DFT results

freestanding HfO2 membrane with (011) faces and 3 cation layers, derived from the centrosymmetric Pbcn polymorph, 4.9 x 5.7 x 5.2 Å reference cell for hkl, uncovered surfaces; LDA on r²SCAN+rVV10 geometries (remark: not checked against measurements); energy of the crystal that it was cut from relative to the bulk monoclinic (P21/c) phase 184.9 meV per cation